| Crystal | Space group | Case | Functional | Result |
|---|---|---|---|---|
| triclinic MoNd2O10Se2 | P-1 | calculated at 600 K | r2SCAN meta-GGA | frequency below which heat is carried (50%) 44 cm-1; frequency below which heat is carried (90%) 172 cm-1 |
| Hf3O3N2 | Cmcm | at 300 K | r2SCAN meta-GGA | lattice thermal conductivity within one 100 nm grain (a) 8.8 W/(m K); lattice thermal conductivity within one 100 nm grain (b) 5.3 W/(m K); lattice thermal conductivity within one 100 nm grain (c) 9.2 W/(m K) |